Simulation summary

compound & symmetry & method & longitudinal sound velocity v_l (polycrystalline) [km/s] & transverse acoustic velocity v_T in polycrystalline form [km/s] & θ_D from the mean sound velocity [K] \\
\hline
NbRhSn & F-43m & PET-OMAD-S (machine-learned potential) & 5.184 & 2.736 & 340.5 \\
Hg2Zn4TeSSe4 & No. 5 & DFT-PBEsol & 3.723 & 1.868 & 214.4 \\
Hf3TaTi6Ir2 & R3m & DFT-PBEsol & 4.678 & 2.381 & 308.1 \\
intermetallic MgScPtRh & No. 216 & PET-OMAD-S (machine-learned potential) & 4.373 & 1.929 & 258.8 \\
intermetallic PdCu7 & No. 225 & MACE-MPA-0 (machine-learned potential) & 4.745 & 2.378 & 341.8 \\
HfVTa4Nb4 & P-1 & DFT-PBEsol & 4.431 & 1.966 & 254.4 \\
intermetallic RhAuAg4 & No. 47 & hybrid DFT (HSE06) & 3.604 & 1.666 & 217.0 \\
intermetallic Sr8Pt2PdAu & No. 2 & DFT-PBEsol & 2.358 & 1.214 & 120.1 \\